DFT results

bare (0001)-oriented β-Si3N4 surface, B atom (bonded to 4 H and B; 1.8 Å above the adsorbate-free surface's top heavy atom) of intact adsorbed B2H6, areal coverage of 0.67 per square nanometer / PBEsol ΔSCF on r²SCAN+rVV10 geometries (remark: its lab check passed, but had no case like this; the surface is metastable, as it has a lower form; at best metastable, as a reacted form is lower) / binding energy Eb of the boron 1s level with respect to the vacuum level of the surface without adsorbates (calibrated to one measured line) 196.96 eV
amorphous InGaZnO4 with 6.9 OH groups/nm², B atom (in BClHO; bonded to O and Cl, and to O of the surface) of the adsorbed product of the step O-BCl2* + H2O → O-BCl(OH)* + HCl (earlier: BCl3 binds at O-H and loses Cl as HCl), areal coverage of 0.86 per square nanometer / r²SCAN ΔSCF on r²SCAN+rVV10 geometries (remark: its lab check passed, but had no case like this; one small patch, and a learned potential made the glass; the surface is metastable, as it has a lower form; the product may have lower forms) / binding energy Eb of the boron 1s level with respect to the vacuum level of the surface without adsorbates (calibrated to one measured line) 196.81 eV
Si(111), with one F on each top Si atom, B atom (in BCl2; bonded to 2 Cl, and to F of the surface) of reacted BCl3 (split into BCl2F (with F from the slab, with no bond to the surface) and Cl (on Si)), coverage 0.87 per nm² / PBEsol ΔSCF on r²SCAN+rVV10 geometries (remark: its lab check passed, but had no case like this; an idealized termination; other products may be lower) / binding energy Eb of the boron 1s level with respect to the vacuum level of the surface without adsorbates (calibrated to one measured line) 199.80 eV